DFT-r2SCAN predicts that Pd$_8$Fe [I4/mmm] has a bulk modulus of 186 GPa. r2SCAN+rVV10 predicts that SrGa2Se2S2 [Cccm] has a bulk modulus of 39 GPa. DFT-r2SCAN gives In$_4$CuCoSc$_2$ [Amm2] a bulk modulus of 85 GPa. r2SCAN+rVV10 gives BaPdS2 [Cmcm] a bulk modulus of 49 GPa.